DFT results

According to transition-state theory on optB88-vdW//r2SCAN+rVV10 (no better than guessing on published processes), the initial uptake of tricarbonyl(2,3-dimethylbutadiene)ruthenium after the inhibitor butanethiol (100 Pa; a layer with a one-molecule gap in each cell wherever it stays) on bare Cu(111) versus methylated amorphous SiO2 (a model of SiOCH), with 2.8 Si-CH3 and 1.4 OH per nm² (precursor at 10 Pa) (remark: r2SCAN+rVV10 missed its lab check on sticking probabilities; first steps on ideal surfaces, not a film's selectivity; one patch of a glass that a learned potential made; the limits are for a further step that takes 1 s or no time; the slab may have a lower form; this approach missed its lab check on selectivity; uptake on Cu(111) is rough; uptake on SiOCH may be too low) has a lower bound on log10 of the ratio of uptake rates, Cu(111) to SiOCH, at 250 °C of -19.7 and a log10(uptake rate on Cu(111) / uptake rate on SiOCH) at 250 °C, upper limit of -16.3.